Relaxed structures from a DFT study of interstitial C in InAlP2 (P-4m2)

They can include metastable forms and reference structures, such as a clean host or a free molecule. Learned potentials proposed many of the starting structures, and made any amorphous part.

A periodic cell (Al12CIn12P24, charge -2), relaxed in r2SCAN with forces of up to 0.15 eV/Å left:
49
Lattice="-4.0164 -8.0328 -5.6938 4.0164 -8.0328 5.6938 -8.0328 4.0164 5.6938" pbc="T T T"
Al -2.056 -10.029 -2.88
Al -6.082 -6.103 -2.848
P -6.093 -8.098 -1.578
P -2.016 -8.003 -1.621
P -2.043 -3.979 -1.575
P -2.146 -11.997 -1.527
P -6.051 -4.154 -1.534
In -4.062 -8.071 -0.087
In -8.059 -7.907 0.014
In -4.031 -3.979 0.005
In -0.035 -4.011 -0.016
In -8.053 -3.83 0.024
In -0.07 -0.044 0.037
P -4.034 -6.082 1.423
P 0.032 -6.117 1.406
P -0.038 -14.066 1.546
P -0.009 -10.09 1.484
P -8.057 -5.89 1.544
P -8.039 -1.745 1.459
P -4.044 -10.006 1.585
P -0.114 -2.063 1.616
P -4.023 -1.984 1.569
Al -1.989 -6.546 2.549
Al -2.017 -10.3 2.76
Al -5.995 -5.987 2.794
Al -10.02 -1.951 2.778
Al -6.073 -1.951 2.793
Al -6.037 -9.955 2.888
Al 1.956 -9.975 2.865
Al 1.909 -5.973 2.885
Al -2.127 -2.219 3.071
P -1.95 -8.419 4.032
P -6.019 -7.937 4.141
P -5.943 -3.977 4.074
P -6.051 0.061 4.134
P -6.067 -11.977 4.182
P 1.933 -7.978 4.174
P -2.137 -5.443 4.456
C -2.152 -3.593 4.451
In -3.854 -7.477 5.455
In -8.074 -8.072 5.631
In -7.975 -4.101 5.558
In -0.26 -3.864 5.614
In -0.103 -7.941 5.699
In -3.964 -3.691 5.726
P -0.038 -5.93 7.248
P -4.082 -5.771 7.333
P -4.085 -1.791 7.377
Al -2.04 -5.938 8.549

A periodic cell (Al12CIn12P24, charge -1, atomic moments summing to 0.5 μB), relaxed in r2SCAN with forces of up to 0.29 eV/Å left:
49
Lattice="-4.0164 -8.0328 -5.6938 4.0164 -8.0328 5.6938 -8.0328 4.0164 5.6938" pbc="T T T"
Al -2.022 -10.001 -2.797
Al -6.084 -5.991 -2.801
Al -2.026 -5.953 -2.779
P -2.05 -11.998 -1.479
P -6.027 -7.996 -1.507
P -2.008 -7.978 -1.508
P -6.158 -3.971 -1.499
P -2.035 -3.96 -1.484
In -4.097 -3.985 0.004
In -8.232 -3.812 0.046
In -4.068 -12.026 0.143
In -0.023 -11.977 0.062
In -7.994 -7.994 0.095
In -4.009 -7.991 0.062
In -0.002 -7.976 0.055
In -0.028 -3.959 0.07
P -8.087 -5.905 1.544
P -4.083 -9.961 1.636
P -0.015 -9.979 1.62
P -4.04 -5.964 1.586
P -0.016 -5.97 1.62
P -4.022 -1.993 1.574
P 0.019 -1.903 1.55
P -0.031 -13.955 1.654
P -8.032 -1.894 1.658
Al -2.055 -10.007 2.867
Al -2.034 -5.977 2.899
Al 2.013 -5.973 2.902
Al -6.065 -5.916 2.86
Al -6.01 -2.047 2.91
Al -1.999 -1.958 2.863
Al -6.043 -9.965 3.117
P -5.525 -12.393 3.238
P 2.143 -8.025 4.124
P -2.006 -8.01 4.155
P -6.085 -7.864 4.169
P -6.003 -3.998 4.227
P -2.004 -3.962 4.188
P -6.013 -0.148 4.271
C -6.072 -11.355 4.547
In 0.104 -8.111 5.593
In -7.857 -11.873 5.702
In -4.057 -8.024 5.655
In -3.967 -3.964 5.807
P 0.054 -6.174 7.15
P -4.033 -6.076 7.225
P -3.981 -1.954 7.367
Al -1.994 -6.474 8.393
Al -5.999 -6.013 8.551

A periodic cell (Al12CIn12P24, charge -1, atomic moments summing to 0.5 μB), relaxed in r2SCAN with forces of up to 0.33 eV/Å left:
49
Lattice="-4.0164 -8.0328 -5.6938 4.0164 -8.0328 5.6938 -8.0328 4.0164 5.6938" pbc="T T T"
Al -6.138 -6.039 -2.869
Al -2.196 -6.003 -2.802
P -2.021 -12.04 -1.57
P -6.148 -4.049 -1.609
P -5.929 -7.968 -1.487
P -2.025 -8.033 -1.547
P -2.144 -3.984 -1.489
In -0.031 -12.058 -0.001
In -4.019 -11.969 0.014
In -0.017 -8.029 0.005
In -8.135 -4.025 -0.037
In -4.219 -3.979 0.036
In -3.977 -7.945 0.074
C -4.868 -2.385 1.303
P -0.129 -14.068 1.538
P -0.059 -10.044 1.546
P -8 -6.058 1.482
P -0.02 -6.012 1.542
P -8.333 -2.021 1.511
P 0.16 -2.027 1.499
P -4.044 -9.981 1.563
P -3.987 -5.973 1.609
P -3.74 -1.307 2.082
Al -6.259 -2.135 2.627
Al -6.076 -10.053 2.807
Al 1.945 -10.059 2.835
Al -9.949 -6.019 2.827
Al -6.031 -6.043 2.824
Al -2.054 -10.056 2.865
Al -1.989 -6.013 2.883
Al -1.711 -1.948 2.9
P -6.102 -0.1 4.002
P -6.11 -12.073 4.079
P -6.076 -8.055 4.111
P 1.985 -8.031 4.094
P -6.095 -4.036 4.101
P -1.982 -3.991 4.136
P -2.014 -8.051 4.174
In -4.056 -3.995 5.617
In -8.053 -0.01 5.623
In -4.061 -0.03 5.553
In -4.073 -8.056 5.675
In 0.024 -7.954 5.693
In 3.975 -8.039 5.681
P -4.103 -6.022 7.192
P -0.088 -5.935 7.215
P -4.052 -1.998 7.181
Al -2.096 -6.062 8.489
Al -6.037 -1.996 8.504

A periodic cell (Al12CIn12P24, charge +1, atomic moments summing to 0.5 μB), relaxed in r2SCAN with forces of up to 0.29 eV/Å left:
49
Lattice="-4.0164 -8.0328 -5.6938 4.0164 -8.0328 5.6938 -8.0328 4.0164 5.6938" pbc="T T T"
In -4.01 -8.031 -5.674
Al -6.094 -5.956 -2.951
P -6.256 -8.054 -1.835
P -1.781 -8.038 -1.76
P -2.036 -11.993 -1.509
P -6.02 -4.069 -1.53
P -2.012 -4.057 -1.528
In -4.032 -8.04 -0.899
In -7.997 -8.073 0.023
In -4.02 -4.298 0.038
In -8.014 -4.017 0.026
In -0.062 -12.015 0.085
In -4.043 -11.755 0.06
In -0.004 -8.016 0.093
C -4.044 -8.018 1.227
P -7.951 -6.059 1.525
P -4.054 -2.159 1.478
P -7.973 -1.988 1.529
P 0.019 -2.035 1.531
P -0.004 -14.058 1.57
P -0.027 -10.016 1.63
P -0.007 -5.99 1.598
P -4.018 -9.681 1.812
P -3.999 -6.352 1.802
Al -2.056 -2.101 2.724
Al -9.974 -6.085 2.753
Al -9.978 -1.954 2.763
Al 1.985 -10.037 2.917
Al 1.984 -6 2.915
Al -6 -2.03 2.863
Al -6.094 -9.993 3.005
Al -1.94 -10.006 3.026
Al -6.077 -6.04 2.995
Al -1.919 -6.019 3.009
P -5.977 -0.005 4.127
P -6.007 -12.044 4.185
P 2.006 -8.019 4.187
P -6.029 -4.002 4.208
P -2.033 -3.953 4.197
P -6.075 -8.009 4.29
P -1.968 -8.004 4.273
In -7.996 -0.021 5.662
In -4.006 -7.98 5.755
In 0.039 -8.027 5.783
In -4.031 -4 5.772
P -0.054 -5.874 7.184
P -4.037 -6.003 7.321
P -4.02 -1.986 7.323
Al -2.003 -5.998 8.565

A periodic cell (Al12CIn12P24, atomic moments summing to 1 μB), relaxed in r2SCAN with forces of up to 0.12 eV/Å left:
49
Lattice="-4.0164 -8.0328 -5.6938 4.0164 -8.0328 5.6938 -8.0328 4.0164 5.6938" pbc="T T T"
In -4.009 -8.064 -5.652
Al -2.028 -6.048 -2.855
Al -6.04 -6.04 -2.819
P -2.09 -8.093 -1.635
P -2.098 -4.004 -1.627
P -2.006 -12.004 -1.47
P -6.025 -8.052 -1.518
P -6.007 -4.033 -1.528
In -4.03 -12.006 0.037
In -4 -8.057 0.039
In -8.03 -4.036 0.001
In 0 -12.043 0.053
In -4.004 -4.053 0.054
P 0.37 -6.044 0.841
P -8.012 -6.055 1.544
P -0.02 -14.074 1.567
P -4.068 -10.036 1.617
P -0.049 -9.999 1.565
P -3.875 -6.064 1.599
P -0.02 -2.079 1.55
P -8.053 -2.045 1.577
P -4.006 -2.036 1.579
C -0.082 -6.028 2.479
Al 1.97 -10.01 2.833
Al -10.043 -6.089 2.808
Al -5.948 -6.082 2.792
Al -6.026 -2.032 2.829
Al -6.102 -10.044 2.884
Al -2.05 -10.039 2.893
Al -2.018 -2.037 2.891
Al -1.932 -6.03 3.085
Al 1.838 -6.025 3.06
P -5.963 -4.086 4.044
P -5.962 0.031 4.037
P -6.034 -12.062 4.158
P 2.006 -8.087 4.22
P -6.047 -8.035 4.163
P -2.056 -8.091 4.253
P -2.072 -3.97 4.265
In -8.043 -4.253 5.43
In -8.04 0.198 5.425
In -0.012 -8.061 5.74
In -4.055 -0.054 5.719
In -4.072 -8.059 5.751
In -4.101 -3.972 5.772
P 0.014 -6.009 7.235
P -4.046 -6.02 7.26
P -4.162 -1.999 7.356
Al -1.993 -5.993 8.497

A periodic cell (Al12CIn12P24, charge +3, net moment 1 μB), relaxed in HSE06 with forces of up to 0.28 eV/Å left:
49
Lattice="-4.0164 -8.0328 -5.6938 4.0164 -8.0328 5.6938 -8.0328 4.0164 5.6938" pbc="T T T"
Al -2.042 -10.094 -2.82
Al -6.014 -6.028 -2.846
P -2.023 -8.056 -1.567
P -6.069 -4.031 -1.561
P -2.002 -12.103 -1.52
P -6.049 -7.968 -1.505
P -2.01 -4.106 -1.521
In -4.065 -3.959 -0.074
In -3.987 -12.092 0.035
In -4.011 -8.059 -0.016
In -8.056 -8.015 0.026
In -8.053 -4.023 0.009
In -11.965 -4.122 0.057
In -0.072 -4.07 0.074
P -4.258 -5.981 1.44
P 0.091 -10.172 1.537
P -3.995 -10.043 1.541
P -8 -1.968 1.465
P 0.018 -14.136 1.561
P -8.125 -6.016 1.552
P -0.055 -2.098 1.639
P -4.061 -2.046 1.575
P 0.041 -6.369 1.744
Al -1.947 -10.229 2.697
Al -6.16 -6.019 2.843
Al -9.999 -2.037 2.803
Al -5.979 -10.092 2.862
C -1.172 -6.866 2.857
Al -2.566 -5.487 2.876
Al -6.074 -1.998 2.857
Al -2.074 -1.896 2.89
P -1.713 -8.09 3.949
P -6.017 -12.097 4.145
P -5.978 -8.047 4.084
P -6.008 -4.015 4.138
P 2.091 -8.163 4.171
P -6.083 -0.065 4.239
P -2.07 -3.792 4.301
In -3.977 -7.978 5.618
In -8.032 -4.299 5.561
In -7.962 -8.176 5.653
In 0.23 -8.06 5.832
In -4.102 -3.982 5.804
P -3.961 -6.051 7.228
P -0.017 -6.042 7.278
P -3.988 -1.973 7.283
Al -5.941 -6.14 8.546
Al -2.016 -6.092 8.602
Al -5.831 -2.101 8.715

A periodic cell (Al12CIn12P24, charge +2), relaxed in HSE06 with forces of up to 0.25 eV/Å left:
49
Lattice="-4.0164 -8.0328 -5.6938 4.0164 -8.0328 5.6938 -8.0328 4.0164 5.6938" pbc="T T T"
Al -6.012 -6.021 -2.86
Al -2.049 -10.1 -2.81
P -2 -8.058 -1.556
P -6.081 -4.029 -1.573
P -2 -12.13 -1.532
P -6.05 -7.943 -1.492
P -1.988 -4.106 -1.508
In -4.07 -3.94 -0.097
In -3.979 -12.085 0.034
In -3.996 -8.046 -0.011
In -11.96 -4.129 0.049
In -8.052 -4.021 0.019
In -0.11 -4.15 0.183
P -4.261 -5.952 1.43
P 0.021 -14.147 1.55
P 0.112 -10.203 1.509
P -3.969 -10.035 1.547
P -8.003 -1.953 1.465
P -8.126 -6.025 1.556
P -0.048 -2.083 1.631
P -4.054 -2.04 1.583
P -0.014 -6.386 1.753
Al -1.901 -10.209 2.71
Al -6.156 -6.028 2.849
Al -2.556 -5.389 2.838
Al -10.002 -2.038 2.808
Al -5.973 -10.091 2.852
C -1.283 -6.813 2.913
Al -6.078 -1.997 2.866
Al -2.057 -1.857 2.885
P -1.711 -8.135 3.972
P -6.004 -12.102 4.136
P -5.964 -8.058 4.088
P -6.013 -4.024 4.137
P 2.11 -8.176 4.164
P -2.067 -3.732 4.308
P -6.133 -0.071 4.268
In -3.889 -7.991 5.547
In -7.953 -8.184 5.643
In -8.011 -4.257 5.618
In -4.062 0.006 5.716
In 0.217 -8.077 5.794
In -4.103 -3.994 5.802
P -3.955 -6.08 7.206
P -0.02 -6.056 7.263
P -3.997 -1.984 7.285
Al -5.933 -6.156 8.536
Al -2.022 -6.108 8.601
Al -5.887 -2.131 8.676

A periodic cell (Al12CIn12P24, charge +1, net moment 1 μB), relaxed in HSE06:
49
Lattice="-4.0164 -8.0328 -5.6938 4.0164 -8.0328 5.6938 -8.0328 4.0164 5.6938" pbc="T T T"
Al -6.012 -6.029 -2.862
Al -2.06 -10.097 -2.794
P -6.071 -4.032 -1.582
P -1.993 -12.122 -1.513
P -1.993 -8.055 -1.547
P -6.041 -7.959 -1.501
P -1.977 -4.097 -1.502
In -4.066 -3.947 -0.092
In -3.992 -8.046 -0.003
In -8.039 -4.019 0.015
In -0.088 -4.198 0.198
P -4.3 -5.958 1.432
P 0.096 -10.182 1.519
P -3.976 -10.058 1.525
P -7.996 -1.943 1.459
P 0.029 -14.152 1.554
P -8.146 -6.028 1.552
P -0.045 -2.097 1.623
P -4.043 -2.047 1.584
P 0.07 -6.376 1.74
Al -1.93 -10.165 2.738
Al -5.967 -10.082 2.849
Al -9.997 -2.034 2.818
C -1.246 -6.796 2.872
Al -6.179 -6.033 2.85
Al -2.584 -5.464 2.861
Al -6.065 -2.006 2.861
Al -2.056 -1.88 2.881
P -1.683 -8.13 3.971
P -5.996 -12.097 4.138
P -5.974 -8.055 4.103
P -6.017 -4.032 4.132
P 2.11 -8.154 4.184
P -2.091 -3.756 4.294
P -6.126 -0.068 4.257
In -3.865 -7.979 5.521
In -7.961 -8.164 5.673
In -8.003 -4.19 5.655
In 0.014 -4.073 5.712
In -4.053 0 5.71
In -7.951 3.897 5.738
In 0.142 -8.094 5.755
In -4.11 -3.983 5.807
P -3.963 -6.079 7.207
P -0.013 -6.072 7.259
P -3.983 -1.976 7.294
Al -5.947 -6.129 8.547
Al -2.015 -6.1 8.591
Al -5.905 -2.111 8.655

A periodic cell (Al12CIn12P24, net moment 2 μB), relaxed in HSE06 with forces of up to 0.25 eV/Å left:
49
Lattice="-4.0164 -8.0328 -5.6938 4.0164 -8.0328 5.6938 -8.0328 4.0164 5.6938" pbc="T T T"
C -3.941 -6.03 -3.237
Al -5.852 -6.034 -2.629
Al -2.096 -6.027 -2.616
P -2.096 -12.021 -1.668
P -1.958 -8.091 -1.454
P -6.009 -8.087 -1.446
P -6.028 -3.98 -1.437
P -1.962 -3.971 -1.448
In -8.036 -8.049 0.044
In -3.965 -12.093 0.053
In -3.977 -8.071 0.058
In -8.044 -3.988 0.083
In -3.989 -3.983 0.057
In 0.04 -3.998 0.07
P -0.404 -14.076 0.824
P 0.01 -10.134 1.547
P -3.977 -10.078 1.59
P -8.018 -6.029 1.572
P -3.975 -6.024 1.556
P -0.003 -6.043 1.558
P -8.144 -2.002 1.647
P -4.033 -2.001 1.617
P -0.02 -1.95 1.562
Al -6.003 -10.067 2.84
Al -10.052 -5.976 2.82
Al -5.979 -6.005 2.835
Al -1.981 -10.067 2.895
Al -1.993 -6.047 2.889
Al -6.071 -2.012 2.883
Al -2.016 -2.013 2.899
P 1.922 -8.108 4.027
P -5.939 -12.094 4.099
P -5.935 -8.028 4.089
P -1.974 -8.055 4.191
P -6.004 -4.026 4.173
P -1.958 -4.038 4.179
P -6.016 -0.007 4.179
In -8.052 -7.834 5.409
In -3.992 -8.073 5.736
In 0.048 -8.043 5.745
In -3.979 -4.041 5.7
In -7.984 -4.064 5.755
P -3.956 -6.048 7.248
P 0.165 -6.054 7.309
P -4.003 -2.038 7.255
Al -6.001 -6.106 8.494
Al -1.907 -6.072 8.516
Al -6.025 -2.033 8.512
In -4.04 -4.26 11.109

A periodic cell (Al12CIn12P24, charge -1, net moment 1 μB), relaxed in HSE06 with forces of up to 0.19 eV/Å left:
49
Lattice="-4.0164 -8.0328 -5.6938 4.0164 -8.0328 5.6938 -8.0328 4.0164 5.6938" pbc="T T T"
In -4.16 -8.02 -5.484
Al -2.019 -10.045 -2.835
Al -6.096 -5.984 -2.823
Al -2.027 -5.99 -2.832
P -2.008 -12.062 -1.567
P -6.052 -8.014 -1.558
P -2.016 -8.016 -1.567
P -6.126 -3.978 -1.526
P -2.04 -3.985 -1.54
In -4.025 -7.995 -0.027
In -4.071 -3.987 -0.021
In -7.995 -3.966 0.198
P -0.003 -10.073 1.498
P -3.985 -10.012 1.473
P -4.04 -5.99 1.52
P -0.014 -6.016 1.527
P -4.047 -1.983 1.534
P -0.066 -13.966 1.638
P -8.034 -6.043 1.588
P -0.049 -2.063 1.614
P -8.021 -1.893 1.62
Al -6.047 -10.237 2.67
Al -2.016 -10.037 2.798
Al -2.029 -6.016 2.82
Al -6.023 -5.981 2.87
Al -2.063 -2.023 2.875
Al -6.028 -1.897 2.884
C -6.043 -12.171 3.117
P -6.056 -8.061 3.966
P 2.073 -8.059 4.092
P -2.013 -8.039 4.099
P -6.05 -3.948 4.113
P -6.046 0.142 4.105
P -2.039 -4.032 4.153
P -6.089 -11.426 4.727
In -4.107 -8.101 5.546
In -7.974 -8.07 5.613
In 0.038 -8.068 5.598
In -8.038 -4.019 5.682
In -4.065 -4.027 5.685
In 0.002 -4.02 5.679
In -8.039 0.014 5.668
In -4.06 0.053 5.66
P -4.093 -6.113 7.092
P 0.034 -6.082 7.132
P -4.083 -1.976 7.152
Al -2.047 -5.975 8.305
Al -6.018 -6.043 8.478
Al -6.023 -2.006 8.51

A periodic cell (Al12CIn12P24, charge -2), relaxed in HSE06 with forces of up to 0.29 eV/Å left:
49
Lattice="-4.0164 -8.0328 -5.6938 4.0164 -8.0328 5.6938 -8.0328 4.0164 5.6938" pbc="T T T"
Al -2.028 -10.017 -2.793
Al -6.124 -5.966 -2.787
Al -2.02 -5.938 -2.789
P -2.069 -12.009 -1.455
P -6.012 -7.98 -1.491
P -2.019 -7.974 -1.519
P -6.174 -3.96 -1.461
P -2.025 -3.963 -1.46
In -4.099 -3.957 0.001
In -0.014 -12.012 0.051
In -7.997 -7.972 0.094
In -3.997 -7.98 0.077
In -0.019 -7.983 0.05
In -0.008 -3.945 0.07
In -8.248 -3.791 0.084
In -4.095 -12.037 0.175
P 0.023 -1.872 1.536
P -4.078 -9.961 1.626
P -0.042 -9.996 1.594
P -0.023 -5.971 1.609
P -8.087 -5.9 1.558
P -4.045 -5.941 1.585
P -4.007 -1.98 1.583
P -0.046 -13.977 1.665
P -7.999 -1.865 1.696
Al 1.997 -10.056 2.841
Al -2.066 -10.019 2.876
Al -2.042 -5.977 2.902
Al 2.003 -5.976 2.907
Al -6.069 -5.914 2.876
Al -5.989 -2.018 2.94
Al -1.985 -1.944 2.871
Al -6.054 -10.066 3.1
P -5.33 -12.41 3.222
P 2.144 -8.049 4.103
P -6.102 -7.909 4.125
P -2.022 -8.014 4.166
P -2.007 -3.961 4.194
P -5.998 -3.988 4.252
P -6.004 -0.087 4.258
C -6.004 -11.38 4.571
In -7.821 -11.851 5.642
In -4.098 -8.06 5.637
In 0.106 -8.121 5.571
In -3.96 -3.98 5.828
P 0.059 -6.196 7.124
P -4.095 -6.108 7.195
P -4.003 -1.959 7.355
Al -2.03 -6.382 8.352

A periodic cell (Al12CIn12P24, charge +4), relaxed in HSE06 with forces of up to 0.14 eV/Å left:
49
Lattice="-4.0164 -8.0328 -5.6938 4.0164 -8.0328 5.6938 -8.0328 4.0164 5.6938" pbc="T T T"
P -3.95 -6.456 -3.923
C -3.463 -8.038 -3.217
Al -6.153 -6.054 -2.742
P -2.291 -8.023 -1.871
P -6.028 -4.022 -1.55
P -2.036 -12.164 -1.506
P -6.143 -8.025 -1.463
P -2.06 -3.917 -1.525
In -8.021 -4.017 0.028
In -4.065 -4.002 0.024
In -4.183 -8.019 0.081
P -3.983 -10.047 1.516
P -3.987 -5.999 1.535
P -7.959 -1.984 1.52
P -4.005 -1.999 1.536
P -0.01 -10.138 1.575
P -7.978 -6.019 1.566
P -0.006 -5.943 1.576
P 0.079 -1.589 1.768
Al -5.991 -10.066 2.791
Al -5.975 -6.046 2.834
Al -5.987 -1.983 2.836
Al -9.89 -1.808 2.822
Al -2.043 -10.05 2.868
Al -9.898 -6.219 2.864
Al -2.033 -6.029 2.864
Al -2.121 -1.963 2.949
P -5.926 -12.056 4.087
P -5.91 -8.075 4.096
P 1.887 -8.054 4.052
P -1.973 -8.038 4.112
P -6.025 -4.017 4.102
P -1.982 -4.009 4.112
P -5.949 0.042 4.112
In -7.957 -7.776 5.409
In -8 -0.266 5.414
In -3.937 -8.017 5.681
In -0.026 -8.037 5.705
In -3.98 -4.016 5.657
In -0.036 -4.02 5.717
In -4.076 -0.014 5.795
In -7.669 -4.024 5.95
P -3.984 -6.014 7.195
P 0.012 -6.033 7.21
P -3.997 -2.049 7.236
Al -5.959 -6.023 8.479
Al -1.987 -6.008 8.482
Al -5.971 -2.037 8.507
In -4.038 -4.013 11.017

A periodic cell (Al12CIn12P24, charge +2, net moment 2 μB), relaxed in HSE06 with forces of up to 0.25 eV/Å left:
49
Lattice="-4.0164 -8.0328 -5.6938 4.0164 -8.0328 5.6938 -8.0328 4.0164 5.6938" pbc="T T T"
Al -6.149 -6.018 -2.76
C -2.815 -5.195 -2.841
P -2.296 -3.962 -1.711
P -6.024 -8.055 -1.563
P -6.022 -3.992 -1.565
P -2.037 -12.133 -1.544
P -1.967 -8.328 -1.488
In -4.026 -12.036 0.021
In -4.033 -8.025 -0.013
In -8.004 -4.126 -0.038
In -11.97 -3.963 0.063
In -4.141 -4.003 0.107
P -7.766 -2.089 1.449
P -4.021 -10.021 1.54
P -7.997 -6.094 1.527
P -3.994 -6.048 1.542
P -0.015 -6.031 1.511
P -3.922 -1.971 1.548
P 0.013 -2.041 1.491
P -0.007 -10.011 1.585
P -0.032 -13.761 1.731
Al -6.021 -10.045 2.836
Al -10.008 -6.202 2.781
Al -5.995 -6.059 2.839
Al -9.512 -2.562 2.831
Al -1.949 -2.033 2.849
Al -2.04 -10.001 2.855
Al -1.997 -6.029 2.85
Al -5.877 -2.052 2.868
P -5.998 -8.052 4.146
P -5.973 -4.056 4.14
P -1.977 -4.029 4.138
P -6.041 -0.029 4.118
P -6.012 -12.033 4.161
P -2.019 -8.018 4.16
P 2.042 -7.969 4.231
In -8.032 -7.882 5.596
In -8.085 -0.055 5.597
In -4.023 -8.028 5.713
In -0.021 -8.004 5.703
In -7.953 -4.04 5.693
In -3.97 -4.048 5.69
In -4.021 -0.065 5.683
P -4.007 -2.05 7.233
P -4.019 -6.037 7.261
P -0.037 -6.01 7.252
Al -6.021 -5.874 8.507
Al -6.01 -2.036 8.513
Al -2.03 -6.026 8.566

A periodic cell (Al12CIn12P24, charge +2), relaxed in HSE06 with forces of up to 0.18 eV/Å left:
49
Lattice="-4.0164 -8.0328 -5.6938 4.0164 -8.0328 5.6938 -8.0328 4.0164 5.6938" pbc="T T T"
Al -6.162 -5.956 -2.784
C -2.754 -5.265 -2.833
P -2.271 -4 -1.723
P -5.999 -8.019 -1.613
P -6.043 -3.957 -1.584
P -2.035 -12.149 -1.533
P -1.964 -8.373 -1.482
In -4.038 -12.034 0.014
In -4.037 -8.019 -0.022
In -8.016 -4.122 -0.044
In -11.939 -3.956 0.145
In -4.193 -3.99 0.091
P -7.75 -2.085 1.441
P -4.047 -10.012 1.535
P -7.988 -6.093 1.522
P -3.988 -6.036 1.532
P 0.002 -6.026 1.513
P 0.02 -2.092 1.462
P -3.909 -1.973 1.532
P -0.042 -9.988 1.599
P 0.02 -13.785 1.724
Al 1.947 -9.873 2.84
Al -10.012 -6.232 2.766
Al -5.992 -6.06 2.842
Al -1.985 -6.01 2.839
Al -9.464 -2.636 2.831
Al -1.93 -2.029 2.831
Al -6.034 -10.05 2.851
Al -2.072 -9.962 2.85
Al -5.859 -2.057 2.867
P -5.975 -4.059 4.143
P -1.996 -4.017 4.138
P -6.014 -0.04 4.118
P -6.03 -12.04 4.173
P -6.014 -8.053 4.161
P -2.021 -7.989 4.167
P 2.074 -7.968 4.259
In -8.099 -0.095 5.544
In -8.055 -7.837 5.619
In -4.028 -8.008 5.718
In -0.005 -7.995 5.697
In -3.979 -4.052 5.708
In -7.955 -4.032 5.707
In -3.997 -0.058 5.661
P -4.002 -2.038 7.229
P -4.056 -6.044 7.306
P -0.059 -5.999 7.252
Al -6.003 -2.047 8.519
Al -2.046 -6.031 8.581

A periodic cell (Al12CIn12P24, charge +3, net moment 1 μB), relaxed in DD-RSH-CAM with forces of up to 0.23 eV/Å left:
49
Lattice="-4.0164 -8.0328 -5.6938 4.0164 -8.0328 5.6938 -8.0328 4.0164 5.6938" pbc="T T T"
Al -2.043 -10.093 -2.819
Al -6.014 -6.027 -2.846
P -2.023 -8.055 -1.575
P -6.07 -4.032 -1.566
P -2.002 -12.103 -1.526
P -6.047 -7.966 -1.51
P -2.008 -4.107 -1.526
In -4.064 -3.958 -0.076
In -3.986 -12.093 0.036
In -4.008 -8.059 -0.017
In -8.056 -8.015 0.025
In -8.054 -4.023 0.01
In -11.965 -4.124 0.057
In -0.074 -4.075 0.079
P -4.26 -5.981 1.444
P 0.093 -10.173 1.542
P -3.994 -10.043 1.546
P -7.999 -1.964 1.468
P 0.017 -14.138 1.568
P -8.126 -6.017 1.558
P -0.057 -2.099 1.647
P -4.063 -2.048 1.582
P 0.041 -6.371 1.748
Al -1.946 -10.23 2.697
Al -6.162 -6.018 2.844
Al -9.998 -2.036 2.802
Al -5.978 -10.093 2.863
C -1.174 -6.865 2.856
Al -2.567 -5.486 2.876
Al -6.076 -1.997 2.858
Al -2.075 -1.894 2.891
P -1.711 -8.091 3.941
P -6.017 -12.097 4.138
P -5.976 -8.047 4.077
P -6.006 -4.014 4.131
P 2.091 -8.164 4.165
P -6.086 -0.066 4.236
P -2.069 -3.789 4.297
In -3.972 -7.975 5.612
In -8.032 -4.296 5.561
In -7.961 -8.177 5.653
In 0.227 -8.059 5.831
In -4.103 -3.981 5.805
P -3.96 -6.053 7.233
P -0.018 -6.042 7.286
P -3.987 -1.971 7.289
Al -5.939 -6.142 8.547
Al -2.017 -6.094 8.604
Al -5.831 -2.101 8.715

A periodic cell (Al12CIn12P24, charge +2), relaxed in DD-RSH-CAM with forces of up to 0.23 eV/Å left:
49
Lattice="-4.0164 -8.0328 -5.6938 4.0164 -8.0328 5.6938 -8.0328 4.0164 5.6938" pbc="T T T"
Al -6.012 -6.02 -2.86
Al -2.05 -10.1 -2.809
P -1.999 -8.057 -1.564
P -6.083 -4.029 -1.578
P -2 -12.131 -1.539
P -6.049 -7.941 -1.497
P -1.985 -4.107 -1.514
In -4.069 -3.939 -0.099
In -3.977 -12.086 0.035
In -3.993 -8.047 -0.012
In -11.959 -4.131 0.048
In -8.053 -4.02 0.02
In -0.113 -4.152 0.188
P -4.263 -5.953 1.435
P 0.115 -10.204 1.513
P -8.003 -1.949 1.469
P 0.02 -14.149 1.555
P -3.967 -10.036 1.554
P -8.128 -6.026 1.562
P -0.049 -2.083 1.637
P -4.055 -2.041 1.589
P -0.015 -6.388 1.758
Al -1.898 -10.209 2.709
Al -2.558 -5.387 2.84
Al -10.002 -2.038 2.807
Al -5.972 -10.091 2.852
C -1.286 -6.811 2.913
Al -6.157 -6.028 2.85
Al -6.079 -1.996 2.866
Al -2.058 -1.854 2.886
P -1.71 -8.136 3.965
P -6.003 -12.103 4.129
P -5.963 -8.058 4.081
P -6.011 -4.023 4.13
P 2.111 -8.177 4.159
P -2.066 -3.728 4.304
P -6.137 -0.072 4.265
In -3.887 -7.988 5.543
In -7.952 -8.186 5.642
In -8.011 -4.255 5.618
In -4.063 0.007 5.715
In 0.215 -8.076 5.793
In -4.103 -3.994 5.804
P -3.954 -6.082 7.212
P -0.022 -6.057 7.272
P -3.996 -1.982 7.291
Al -5.932 -6.157 8.536
Al -2.023 -6.11 8.604
Al -5.888 -2.132 8.675
